1. RbAlW2O8 (space group P-3m1), neutral V_Al: r2SCAN+U change of the net moment by a vacancy 1 μB
2. quadruple perovskite LaCu3Fe4O12, neutral V_O: r2SCAN change of the net moment by a vacancy 1.9 μB
3. Sr2VO4Br (space group Pbcm): r2SCAN magnetic moment 0.00 μB/atom
4. zircon-type HoPO4 (1 0 0) surface: r2SCAN surface energy 0.80 J/m2
5. Cu2CdGeTe4 (space group I-42m): r2SCAN+rVV10 elongation of the equilibrium shape 1, flatness of the equilibrium shape 1.14, mean surface energy of the equilibrium shape 0.51 J/m², formation energy of a 5 nm particle -0.086 eV per atom, sphericity of the equilibrium shape 0.95
6. ZnAl2S4 (space group I-4), neutral V_S, S-rich: r2SCAN formation energy 3.89 eV
7. Sr3O(CO4) (space group I4/mcm): r2SCAN magnetic moment 0.00 μB/atom
8. Mg2CdSe3 (space group Cc), start: r²SCAN: GW (G0W0 from r2SCAN) calculated band gap 3.55 eV
9. Hf3O3N2 (1 1 0) surface (space group Cmcm): r2SCAN ionization potential 5.57 eV
10. BaPdZn (space group P63/mmc): LDA bulk modulus 56 GPa
11. ZrCl (space group R-3m): r2SCAN+rVV10 elongation of the equilibrium shape 1, flatness of the equilibrium shape 7.57, share of the equilibrium shape on its main form of face 79 %, mean surface energy of the equilibrium shape 0.34 J/m², formation energy of a 5 nm particle -1.473 eV per atom, sphericity of the equilibrium shape 0.51
12. Ba3Sr2Ta4O15 (space group P-3m1): r2SCAN bulk modulus 130 GPa
13. Al2AsSe (space group P4/mmm): r2SCAN shear modulus 53 GPa, Young's modulus 132 GPa
14. KNaTe (space group Pnma): DD-r2SCANH with spin-orbit coupling calculated band gap 3.67 eV
15. NaGdO2 (1 0 1) surface (space group I41/amd): r2SCAN surface energy 0.81 J/m2
16. SrZnSnSe4 (space group Fdd2): r2SCAN+rVV10 shear modulus 20 GPa, Young's modulus 50 GPa
17. Ca2La2MgTi3O12 (space group P1): r2SCAN density 5.08 g/cm³, energy above competing phases 14 meV/atom, cohesive energy 6.59 eV/atom
18. Ca3Cu4Sn4 (space group Immm): r2SCAN shear modulus 35 GPa, Young's modulus 88 GPa
19. orthorhombic Ru2Si3, N_i: the study of a defect (r2SCAN, against HSE06's band edges) defect's formation energy in mid-gap, under the growth that favours it 3.98 eV, interstitial's formation energy in mid-gap, from its element 2.10 eV
20. Pd5ZnS (space group P4/mmm): r2SCAN volume 14.9 Å³/atom
21. TiRh4Be3 (space group P4/mmm), (312) surface: r2SCAN work function 4.37 eV
22. Y2CSe (space group P63/mmc): r2SCAN+rVV10 bulk modulus 106 GPa
23. SrGeTeO6 (space group P312): r2SCAN+rVV10 shear modulus 58 GPa, Young's modulus 148 GPa
24. Hf4NbC5 (space group I4/mmm): r2SCAN formation energy -1.00 eV/atom